Relaxed structures from a DFT study of SiH2CH3 adsorbed on Si-terminated TaSi2(10-12) precovered with 15.7 F per nm²

They can include metastable forms and reference structures, such as a clean host or a free molecule. Learned potentials proposed many of the starting structures, and made any amorphous part.

A slab (CF24H5Si61Ta27), relaxed in rev-vdW-DF2 with the first 45 atoms held:
118
Lattice="14.3049 0 0 -4.6427 10.6756 0 0 0 25" pbc="T T F"
Si 10.787 1.638 6
Si 6.519 2.264 6.038
Si -0.298 5.197 6
Si 9.74 5.822 6.038
Si 2.923 8.755 6
Si -1.344 9.381 6.038
Si 13.721 0.529 6.488
Si 2.636 4.087 6.488
Si 5.857 7.646 6.488
Ta 8.317 0.564 6.88
Si 4.068 1.101 6.86
Ta 11.538 4.123 6.88
Si 7.289 4.66 6.86
Ta 0.454 7.681 6.88
Si 10.509 8.218 6.86
Ta 0.257 3.004 7.31
Ta 3.478 6.563 7.31
Ta 6.698 10.121 7.31
Ta 1.67 0.107 7.74
Ta 4.891 3.665 7.74
Ta 8.112 7.224 7.74
Si 9.069 3.049 7.759
Si -2.015 6.607 7.759
Si 1.205 10.166 7.759
Si 12.182 1.921 8.132
Si 1.098 5.48 8.132
Si 4.319 9.038 8.132
Si 6.761 2.045 8.581
Si 2.493 2.671 8.62
Si 9.981 5.604 8.581
Si 5.714 6.229 8.62
Si -1.103 9.162 8.581
Si 8.935 9.788 8.62
Si 9.695 0.936 9.069
Si -1.389 4.494 9.069
Si 1.831 8.053 9.069
Si 0.042 1.508 9.442
Si 3.263 5.067 9.442
Si 6.483 8.625 9.442
Ta 4.291 0.971 9.461
Ta 7.512 4.53 9.461
Ta 10.733 8.088 9.461
Ta 10.536 3.411 9.891
Ta -0.548 6.97 9.891
Ta 2.672 10.528 9.891
Ta 11.918 0.521 10.304
Si 5.031 3.441 10.324
Ta 0.846 4.086 10.31
Ta 4.083 7.669 10.332
Si 8.278 7.013 10.36
Si -2.815 10.562 10.352
Si 8.181 2.346 10.722
Si 11.398 5.915 10.727
Si 0.298 9.435 10.684
Si 5.949 6.039 11.143
Si 2.748 2.472 11.181
Si 9.172 9.588 11.176
Si 12.797 3.124 11.291
Si 1.703 6.645 11.277
Si 4.91 10.251 11.289
Si 8.908 4.917 11.6
Si -2.213 8.496 11.62
Si 5.669 1.41 11.673
Ta 6.743 8.498 11.918
Ta 0.332 1.373 11.985
Ta 3.565 4.906 11.958
Si 10.339 1.957 12.111
Si 2.415 9.046 12.104
Si -0.772 5.464 12.157
Ta 3.371 0.223 12.402
Ta 6.63 3.864 12.386
Ta 9.822 7.352 12.434
Ta 0 7.998 12.819
Ta 7.889 1.014 12.883
Ta 11.112 4.509 12.876
Si 12.382 0.795 12.988
Si 4.479 7.96 13.002
Si 1.302 4.579 13.137
Si 6.994 6.337 13.537
F 0.881 2.948 13.598
F 3.984 6.428 13.589
F 7.275 9.928 13.628
Si 1.036 10.315 13.644
Si 3.931 3.38 14.014
F 9.951 8.902 14.041
Si -3.85 10.54 14.011
F 3.419 1.764 14.086
F 8.603 6.701 14.154
F -1.578 7.68 14.426
Si 4.254 9.816 14.364
F -2.236 10.179 14.377
Si 8.009 3.659 14.51
F 9.563 4.285 14.544
F 5.451 3.025 14.589
F 12 1.397 14.699
F 8.449 2.046 14.847
Si -2.53 6.305 14.764
F 0.809 7.171 14.755
Si 12.106 3.178 14.993
F 6.273 6.476 14.99
Si 1.516 5.704 15.259
F 3.257 3.794 15.441
F 0.315 0.278 15.479
F -0.711 3.114 15.565
H 2.912 9.155 15.568
F 5.263 9.911 15.622
F 10.698 6.97 15.749
F -1.512 5.664 15.844
F 2.87 6.372 15.781
Si 1.623 9.992 15.905
F 7.559 4.058 15.991
F 11.173 3.124 16.296
F 0.845 5.225 16.607
H 0.715 9.013 16.578
H 7.703 1.137 16.863
H 5.971 1.512 17.015
C 6.717 0.706 17.07
H 6.717 0.303 18.093

A slab (CF24H5Si61Ta27), relaxed in rev-vdW-DF2 with the first 45 atoms held:
118
Lattice="14.3049 0 0 -4.6427 10.6756 0 0 0 25" pbc="T T F"
Si 10.787 1.638 6
Si 6.519 2.264 6.038
Si -0.298 5.197 6
Si 9.74 5.822 6.038
Si 2.923 8.755 6
Si -1.344 9.381 6.038
Si 13.721 0.529 6.488
Si 2.636 4.087 6.488
Si 5.857 7.646 6.488
Ta 8.317 0.564 6.88
Si 4.068 1.101 6.86
Ta 11.538 4.123 6.88
Si 7.289 4.66 6.86
Ta 0.454 7.681 6.88
Si 10.509 8.218 6.86
Ta 0.257 3.004 7.31
Ta 3.478 6.563 7.31
Ta 6.698 10.121 7.31
Ta 1.67 0.107 7.74
Ta 4.891 3.665 7.74
Ta 8.112 7.224 7.74
Si 9.069 3.049 7.759
Si -2.015 6.607 7.759
Si 1.205 10.166 7.759
Si 12.182 1.921 8.132
Si 1.098 5.48 8.132
Si 4.319 9.038 8.132
Si 6.761 2.045 8.581
Si 2.493 2.671 8.62
Si 9.981 5.604 8.581
Si 5.714 6.229 8.62
Si -1.103 9.162 8.581
Si 8.935 9.788 8.62
Si 9.695 0.936 9.069
Si -1.389 4.494 9.069
Si 1.831 8.053 9.069
Si 0.042 1.508 9.442
Si 3.263 5.067 9.442
Si 6.483 8.625 9.442
Ta 4.291 0.971 9.461
Ta 7.512 4.53 9.461
Ta 10.733 8.088 9.461
Ta 10.536 3.411 9.891
Ta -0.548 6.97 9.891
Ta 2.672 10.528 9.891
Ta 11.916 0.505 10.284
Ta 0.843 4.086 10.303
Ta 4.086 7.65 10.33
Si 5.01 3.457 10.351
Si 8.271 7.003 10.371
Si -2.811 10.563 10.364
Si 8.189 2.345 10.714
Si 0.304 9.443 10.662
Si 11.361 5.902 10.755
Si 2.74 2.474 11.2
Si 5.941 6.016 11.161
Si 1.703 6.634 11.221
Si 9.185 9.582 11.177
Si 12.791 3.093 11.259
Si 4.91 10.236 11.27
Si 5.682 1.394 11.646
Si 8.945 4.925 11.633
Si -2.217 8.497 11.653
Ta 6.736 8.478 11.921
Ta 0.333 1.383 11.977
Ta 3.495 4.939 12.004
Si 10.347 1.935 12.118
Si -0.847 5.478 12.106
Si 2.43 9.038 12.069
Ta 3.427 0.211 12.403
Ta 6.634 3.824 12.383
Ta 9.825 7.374 12.488
Ta 0.051 8.013 12.767
Si 12.39 0.729 12.927
Ta 7.886 1.024 12.881
Ta 11.129 4.39 12.901
Si 1.141 4.576 13.046
Si 4.463 7.968 13.01
Si 6.997 6.323 13.546
F 0.826 2.952 13.579
F 3.887 6.48 13.645
F 7.245 9.887 13.599
Si 1.105 10.288 13.661
F 3.877 1.704 14.085
F 9.781 9.129 14.14
Si -3.841 10.67 14.053
Si 4.927 3.085 14.178
F 3.589 4.088 14.208
F 8.577 6.679 14.236
Si 4.241 9.83 14.378
F -2.232 10.197 14.365
Si 7.978 3.658 14.504
F 9.572 4.26 14.511
Si -2.85 7.077 14.544
F 1.226 7.212 14.55
F -1.273 7.715 14.549
F 12.068 1.246 14.781
F 8.434 2.056 14.87
Si 12.038 2.964 14.998
F 11.855 5.528 14.964
F 6.219 6.481 14.97
Si 1.187 5.642 15.162
F 0.464 0.529 15.521
H 2.96 9.09 15.512
F -0.809 3.162 15.636
F 5.267 9.924 15.623
F 5.191 2.893 15.753
Si 1.634 9.862 15.923
F 7.627 4.134 15.989
F -3.309 7.643 15.966
F 2.478 5.623 16.087
F -0.034 5.736 16.176
F 11.072 2.962 16.279
H 0.795 8.808 16.576
H 7.521 1.185 16.81
C 6.754 0.49 17.168
H 5.864 1.072 17.446
H 2.487 10.651 18.065

A slab (CF24H5Si61Ta27), relaxed in rev-vdW-DF2 with the first 45 atoms held:
118
Lattice="14.3049 0 0 -4.6427 10.6756 0 0 0 25" pbc="T T F"
Si 10.787 1.638 6
Si 6.519 2.264 6.038
Si -0.298 5.197 6
Si 9.74 5.822 6.038
Si 2.923 8.755 6
Si -1.344 9.381 6.038
Si 13.721 0.529 6.488
Si 2.636 4.087 6.488
Si 5.857 7.646 6.488
Ta 8.317 0.564 6.88
Si 4.068 1.101 6.86
Ta 11.538 4.123 6.88
Si 7.289 4.66 6.86
Ta 0.454 7.681 6.88
Si 10.509 8.218 6.86
Ta 0.257 3.004 7.31
Ta 3.478 6.563 7.31
Ta 6.698 10.121 7.31
Ta 1.67 0.107 7.74
Ta 4.891 3.665 7.74
Ta 8.112 7.224 7.74
Si 9.069 3.049 7.759
Si -2.015 6.607 7.759
Si 1.205 10.166 7.759
Si 12.182 1.921 8.132
Si 1.098 5.48 8.132
Si 4.319 9.038 8.132
Si 6.761 2.045 8.581
Si 2.493 2.671 8.62
Si 9.981 5.604 8.581
Si 5.714 6.229 8.62
Si -1.103 9.162 8.581
Si 8.935 9.788 8.62
Si 9.695 0.936 9.069
Si -1.389 4.494 9.069
Si 1.831 8.053 9.069
Si 0.042 1.508 9.442
Si 3.263 5.067 9.442
Si 6.483 8.625 9.442
Ta 4.291 0.971 9.461
Ta 7.512 4.53 9.461
Ta 10.733 8.088 9.461
Ta 10.536 3.411 9.891
Ta -0.548 6.97 9.891
Ta 2.672 10.528 9.891
Ta 11.914 0.505 10.289
Si 5.027 3.447 10.336
Ta 0.844 4.083 10.305
Ta 4.088 7.655 10.328
Si -2.824 10.556 10.349
Si 8.278 7.005 10.37
Si 8.185 2.35 10.713
Si 0.302 9.447 10.662
Si 11.38 5.904 10.767
Si 2.743 2.472 11.181
Si 5.933 6.014 11.165
Si 1.703 6.639 11.247
Si 9.179 9.581 11.175
Si 12.8 3.107 11.262
Si 4.903 10.233 11.277
Si 8.941 4.923 11.633
Si -2.217 8.487 11.639
Si 5.675 1.399 11.679
Ta 6.729 8.489 11.933
Ta 0.334 1.387 11.973
Ta 3.525 4.9 11.972
Si 10.353 1.95 12.107
Si -0.791 5.458 12.128
Si 2.422 9.062 12.089
Ta 3.367 0.212 12.383
Ta 6.645 3.855 12.403
Ta 9.818 7.373 12.491
Ta 0.053 8.032 12.772
Si 12.394 0.759 12.929
Ta 7.912 1.028 12.878
Ta 11.143 4.394 12.906
Si 4.427 7.861 12.959
Si 1.255 4.582 13.143
Si 7.051 6.351 13.537
F 0.818 2.964 13.612
F 7.256 9.91 13.607
Si 1.062 10.357 13.626
F 3.889 6.419 13.696
Si 3.891 3.36 14.006
Si -3.866 10.644 14.037
F 3.456 1.712 14.081
F 9.726 9.117 14.128
Si 4.439 9.826 14.136
F 8.615 6.661 14.268
F -2.278 10.11 14.336
F 5.476 3.092 14.469
Si 8.043 3.639 14.518
Si -2.855 7.09 14.54
F -1.28 7.713 14.535
F 9.61 4.241 14.569
F 1.18 7.333 14.563
F 12.094 1.266 14.784
F 8.406 2.013 14.891
F 6.242 6.457 14.95
Si 12.081 2.987 15.012
F 11.845 5.544 14.975
Si 1.227 5.778 15.235
F 0.461 0.514 15.506
F 3.292 3.688 15.466
F 5.249 9.783 15.529
F -0.772 3.181 15.66
F 7.578 4.077 15.985
F -3.318 7.67 15.954
Si 1.185 10.21 16.021
F -0.032 5.786 16.205
F 2.479 6.002 16.186
F 11.113 2.976 16.291
H 2.473 9.481 16.263
H 0.054 9.3 16.379
H 4.774 1.652 16.791
H 6.551 1.817 16.778
C 5.721 1.132 16.987
H 5.75 0.873 18.058

A slab (F24Si60Ta27), relaxed in rev-vdW-DF2 with the first 45 atoms held:
111
Lattice="14.3049 0 0 -4.6427 10.6756 0 0 0 25" pbc="T T F"
Si 10.787 1.638 6
Si 6.519 2.264 6.038
Si -0.298 5.197 6
Si 9.74 5.822 6.038
Si 2.923 8.755 6
Si -1.344 9.381 6.038
Si 13.721 0.529 6.488
Si 2.636 4.087 6.488
Si 5.857 7.646 6.488
Ta 8.317 0.564 6.88
Si 4.068 1.101 6.86
Ta 11.538 4.123 6.88
Si 7.289 4.66 6.86
Ta 0.454 7.681 6.88
Si 10.509 8.218 6.86
Ta 0.257 3.004 7.31
Ta 3.478 6.563 7.31
Ta 6.698 10.121 7.31
Ta 1.67 0.107 7.74
Ta 4.891 3.665 7.74
Ta 8.112 7.224 7.74
Si 9.069 3.049 7.759
Si -2.015 6.607 7.759
Si 1.205 10.166 7.759
Si 12.182 1.921 8.132
Si 1.098 5.48 8.132
Si 4.319 9.038 8.132
Si 6.761 2.045 8.581
Si 2.493 2.671 8.62
Si 9.981 5.604 8.581
Si 5.714 6.229 8.62
Si -1.103 9.162 8.581
Si 8.935 9.788 8.62
Si 9.695 0.936 9.069
Si -1.389 4.494 9.069
Si 1.831 8.053 9.069
Si 0.042 1.508 9.442
Si 3.263 5.067 9.442
Si 6.483 8.625 9.442
Ta 4.291 0.971 9.461
Ta 7.512 4.53 9.461
Ta 10.733 8.088 9.461
Ta 10.536 3.411 9.891
Ta -0.548 6.97 9.891
Ta 2.672 10.528 9.891
Ta 11.915 0.51 10.293
Si 5.025 3.446 10.346
Ta 0.845 4.088 10.309
Ta 4.085 7.656 10.33
Si 8.273 7.002 10.374
Si -2.823 10.557 10.358
Si 8.18 2.339 10.723
Si 0.302 9.462 10.669
Si 11.372 5.899 10.765
Si 2.74 2.46 11.185
Si 5.93 6.002 11.173
Si 9.177 9.582 11.181
Si 12.797 3.116 11.266
Si 1.689 6.652 11.259
Si 4.898 10.239 11.284
Si 8.937 4.915 11.64
Si -2.218 8.467 11.631
Si 5.663 1.375 11.681
Ta 6.729 8.489 11.931
Ta 0.322 1.39 11.977
Ta 3.509 4.901 11.97
Si 10.34 1.972 12.121
Si -0.794 5.481 12.132
Si 2.431 9.059 12.064
Ta 3.375 0.195 12.42
Ta 6.645 3.838 12.425
Ta 9.814 7.371 12.493
Ta 0.048 8.08 12.806
Si 12.371 0.765 12.937
Ta 7.893 0.978 12.899
Ta 11.145 4.405 12.915
Si 4.432 7.871 12.971
Si 1.239 4.609 13.151
Si 7.051 6.34 13.54
F 0.811 2.986 13.613
F 7.233 9.914 13.608
Si 1.13 10.413 13.612
F 3.895 6.407 13.68
Si 3.858 3.369 14.021
Si -3.897 10.651 14.046
F 3.48 1.709 14.08
F 9.713 9.116 14.128
Si 4.367 9.796 14.215
F 8.61 6.672 14.267
F -2.3 10.121 14.33
F 5.441 3.192 14.499
Si 8.072 3.597 14.536
Si -2.862 7.091 14.548
F -1.293 7.738 14.547
F 9.615 4.281 14.563
F 1.168 7.387 14.597
F 12.074 1.272 14.785
F 8.554 2.015 14.877
F 6.239 6.442 14.949
Si 12.074 2.995 15.02
F 11.87 5.553 14.976
Si 1.243 5.817 15.24
F 0.432 0.507 15.518
F 3.199 3.674 15.457
F 5.188 9.752 15.597
F -0.773 3.18 15.656
F 7.593 4.029 15.994
F 10.966 7.662 15.959
F -0.003 5.79 16.223
F 2.515 6.036 16.161
F 11.112 2.994 16.3
